Simulation summary

compound	space group	system	theory	result
InSSbTe₂	-	free-standing 2D crystal, using the BiSbSTe₂ cell parameters	DFT (PBEsol)	mean distance to the nearest neighbour 2.832 Å; height between the outermost atoms 6.692 Å; mean distance from the In site to its 6 nearest neighbours 2.967 Å
CaI₂Li₄Se₂	#123	using the Li₄SrSe₂I₂ cell parameters	DFT (PBEsol)	mean distance to the nearest neighbour 2.677 Å; mean distance from the Ca site to its 6 nearest neighbours 3.149 Å
Al₂Ga₃N₆Sc	#157	+1% (0001) biaxial strain, out-of-plane dimension fixed	DFT (PBEsol)	mean distance to the nearest neighbour 1.940 Å; shortest distance from Al to its first shell of neighbours 1.896 Å; longest distance from Al to its first shell of neighbours 1.911 Å
Ag2BiO3	Pc	+3.38% shear strain between [100] and [010]	DFT (r2SCAN)	mean distance to the nearest neighbour 2.148 Å; shortest distance from O to its first shell of neighbours 2.091 Å; longest distance from O to its first shell of neighbours 2.349 Å
Cu₂KSe₄Ta	#40	+2% (010) biaxial strain, out-of-plane dimension fixed	DFT (r2SCAN)	mean distance to the nearest neighbour 2.561 Å; shortest distance from K to its first shell of neighbours 3.480 Å; longest distance from K to its first shell of neighbours 3.980 Å
Cd₃HgS₂Se₂	#156	+3% (0001) biaxial strain, out-of-plane dimension fixed	DFT (PBEsol)	mean distance to the nearest neighbour 2.616 Å; shortest distance from Hg to its first shell of neighbours 2.593 Å; longest distance from Hg to its first shell of neighbours 2.627 Å
MoSe₂	-	free-standing 2D crystal, +3% in-plane biaxial strain	DFT (PBE)	mean distance to the nearest neighbour 2.565 Å; height between the outermost atoms 3.275 Å; shortest distance from Mo to its first shell of neighbours 2.565 Å; longest distance from Mo to its first shell of neighbours 2.565 Å
B₆Ca	#221	+2.4% (110) biaxial strain, out-of-plane dimension fixed	DFT (PBE)	mean distance to the nearest neighbour 1.902 Å; shortest distance from B to its first shell of neighbours 1.701 Å; longest distance from B to its first shell of neighbours 1.774 Å
BaRu2P2	I4/mmm	on the lattice of BaRu2As2	DFT (PBE)	mean distance to the nearest neighbour 2.607 Å; mean distance from the P site to its 4 nearest neighbours 2.365 Å
CdIn₅Li₆	#156	-2.4% (0001) biaxial strain, out-of-plane dimension fixed	DFT (PBEsol)	mean distance to the nearest neighbour 2.829 Å; shortest distance from Cd to its first shell of neighbours 2.807 Å; longest distance from Cd to its first shell of neighbours 2.865 Å
MnFe3	P2/m	+2.25% shear strain between [001] and [010]	DFT (PBEsol)	mean distance to the nearest neighbour 2.388 Å; shortest distance from Mn to its first shell of neighbours 2.387 Å; longest distance from Mn to its first shell of neighbours 2.434 Å
ordered In₀.₅Ga₀.₅N	#8	+3% strain along [001], no Poisson relaxation	DFT (PBEsol)	mean distance to the nearest neighbour 2.015 Å; shortest distance from N to its first shell of neighbours 1.941 Å; longest distance from N to its first shell of neighbours 2.200 Å
GeZr2O6	Immm	on the lattice of HfZr2O6	DFT (LDA)	mean distance to the nearest neighbour 2.131 Å; mean distance from the Ge site to its 8 nearest neighbours 2.121 Å
S₂W	#194	+3.6% (0001) biaxial strain, out-of-plane dimension fixed	PBE+D3(BJ)	mean distance to the nearest neighbour 2.434 Å; shortest distance from S to its first shell of neighbours 2.434 Å; longest distance from S to its first shell of neighbours 2.434 Å
tetragonal BaO₂	-	applied [001]–[100] shear of +1.8%	DFT (PBE)	mean distance to the nearest neighbour 1.903 Å; shortest distance from O to its first shell of neighbours 1.499 Å; longest distance from O to its first shell of neighbours 1.499 Å
ordered WTe₀.₇₅S₁.₂₅	-	free-standing 2D crystal, -0.75% in-plane biaxial strain	DFT (PBEsol)	mean distance to the nearest neighbour 2.483 Å; height between the outermost atoms 3.489 Å; shortest distance from W to its first shell of neighbours 2.368 Å; longest distance from W to its first shell of neighbours 2.816 Å
RuNbO4	Cmmm	+4.5% shear strain between [100] and [001]	DFT (PBE)	mean distance to the nearest neighbour 2.011 Å; shortest distance from Nb to its first shell of neighbours 2.007 Å; longest distance from Nb to its first shell of neighbours 2.017 Å
Cu₇In₃	#5	+2% strain along [010], no Poisson relaxation	DFT (PBE)	mean distance to the nearest neighbour 2.654 Å; shortest distance from In to its first shell of neighbours 2.676 Å; longest distance from In to its first shell of neighbours 3.002 Å
InSb	#119	using the GaSb cell parameters	DFT (r2SCAN)	mean distance to the nearest neighbour 2.843 Å; mean distance from the In site to its 6 nearest neighbours 2.940 Å
CdO₃Sn	#155	using the ZnSnO₃ cell parameters	DFT (PBEsol)	mean distance to the nearest neighbour 2.037 Å; mean distance from the Cd site to its 6 nearest neighbours 2.207 Å
GaRu₂	#65	using the Fe₂Ga cell parameters	DFT (PBEsol)	mean distance to the nearest neighbour 2.391 Å; mean distance from the Ru site to its 11 nearest neighbours 2.538 Å
BaCaO₆Ti₂	#123	applied [110]–[001] shear of +2.25%	DFT (PBEsol)	mean distance to the nearest neighbour 2.084 Å; shortest distance from O to its first shell of neighbours 1.893 Å; longest distance from O to its first shell of neighbours 2.017 Å
Hg₄SSeTe₂	#8	using the Cd₄SSeTe₂ cell parameters	DFT (PBEsol)	mean distance to the nearest neighbour 2.626 Å; mean distance from the Hg site to its 4 nearest neighbours 2.701 Å
C₃GePb₄	#38	-3% (010) biaxial strain, out-of-plane dimension fixed	DFT (r2SCAN)	mean distance to the nearest neighbour 2.326 Å; shortest distance from C to its first shell of neighbours 2.265 Å; longest distance from C to its first shell of neighbours 2.428 Å
N₂WZr	#187	+3% strain along [0001], no Poisson relaxation	DFT (PBE)	mean distance to the nearest neighbour 2.214 Å; shortest distance from W to its first shell of neighbours 2.152 Å; longest distance from W to its first shell of neighbours 2.152 Å
S₂Ta₃	#39	+3% (100) biaxial strain, out-of-plane dimension fixed	DFT (PBE)	mean distance to the nearest neighbour 2.518 Å; shortest distance from S to its first shell of neighbours 2.458 Å; longest distance from S to its first shell of neighbours 2.579 Å
BiGeSbTe₄	-	free-standing 2D crystal, +1% in-plane biaxial strain	DFT (PBEsol)	mean distance to the nearest neighbour 2.980 Å; height between the outermost atoms 10.93 Å; shortest distance from Ge to its first shell of neighbours 2.822 Å; longest distance from Ge to its first shell of neighbours 2.822 Å
ordered GaSe₀.₆₂₅S₀.₃₇₅	#8	-3.6% (100) biaxial strain, out-of-plane dimension fixed	r²SCAN+D3(BJ)	mean distance to the nearest neighbour 2.347 Å; shortest distance from S to its first shell of neighbours 2.299 Å; longest distance from S to its first shell of neighbours 2.310 Å
HfN₄SnZn₂	#7	+1.5% strain along [010], no Poisson relaxation	DFT (PBE)	mean distance to the nearest neighbour 2.079 Å; shortest distance from N to its first shell of neighbours 2.066 Å; longest distance from N to its first shell of neighbours 2.116 Å
Pd4FePt3	I4/mmm	on the lattice of Ni4FePt3	DFT (PBEsol)	mean distance to the nearest neighbour 2.584 Å; mean distance from the Pd site to its 12 nearest neighbours 2.603 Å
BaO₃Re	#186	+2% (0001) biaxial strain, out-of-plane dimension fixed	DFT (PBEsol)	mean distance to the nearest neighbour 2.155 Å; shortest distance from Re to its first shell of neighbours 2.013 Å; longest distance from Re to its first shell of neighbours 2.030 Å
CePb2TaO6	R3	-	DFT (PBE)	mean distance to the nearest neighbour 2.140 Å; lattice constant a 6.101 Å; lattice constant c 15.27 Å